DFT results

crystal & symmetry & case & theory & remark & result \\
\hline
fcc lanthanum & - & (110) slab, terminated by half a layer of La, with La beneath & r²SCAN & - & outward displacement of the outermost La atoms relative to the slab centre -0.42 Å \\
BaSb$_{2}$B$_{4}$O$_{12}$ & C2/c, No. 15 & interchange of one B atom and one Sb atom, charge: 0 & r²SCAN & ends as another defect, in which an exchanged atom lies far from the site that it was given & E$_{f}$ (close antisite pair) 3.75 eV \\